First-principles data

compound; system; theory; remark; result
an O vacancy in amorphous In-Ga-Zn oxide (In:Ga:Zn = 2:3:1); mean over samples; r2SCAN; "a learned potential made the glass; not checked against measurements"; long-range migration barrier from the lowest-energy site, charge state +2 1.57 eV
H interstitial in an amorphous In-Zn mixed oxide (In:Zn = 2:1 by moles of metal); S4 (168-atom structural model); DD-PBE0; "a learned potential made the glass; the activation energy is too high, to judge by measurements"; long-range migration barrier from the lowest-energy site, charge state +1 1.40 eV
H interstitial in an amorphous In-Ga mixed oxide (In:Ga = 2:1 by moles of metal); S2 (180-atom structural model); HSE06; "a learned potential made the glass; the activation energy is too high, to judge by measurements"; long-range migration barrier from the lowest-energy site, charge state +1 1.22 eV
H interstitial in amorphous In-Ga-Zn-O (In:Ga:Zn = 3:1:1); sample average; DD-PBE0; "a learned potential made the glass; the activation energy is too high, to judge by measurements"; long-range migration barrier from the lowest-energy site, charge state +1 1.37 eV
an O vacancy in amorphous In-Ga-Zn oxide (In:Ga:Zn = 4:1:1); 174-atom sample no. 5; r2SCAN; "a learned potential made the glass; not checked against measurements; a lower path may be missing"; long-range migration barrier from the lowest-energy site, charge state +2 1.61 eV
oxygen vacancy in amorphous In–Ga–Zn–O (In:Ga:Zn = 4:2:3); S2 (168-atom structural model); r2SCAN; "a learned potential made the glass; not checked against measurements"; long-range migration barrier from the lowest-energy site, charge state +2 1.14 eV
oxygen vacancy (V_O) in amorphous gallium zinc oxide with Ga:Zn = 5:1; sample average; DD-PBE0; "a learned potential made the glass; not checked against measurements"; long-range migration barrier from the lowest-energy site, charge state +2 1.69 eV
oxygen vacancy in amorphous In–Ga–Zn–O (In:Ga:Zn = 1:3:6); S3 (154-atom structural model); r2SCAN; "a learned potential made the glass; not checked against measurements"; long-range migration barrier from the lowest-energy site, charge state +2 1.53 eV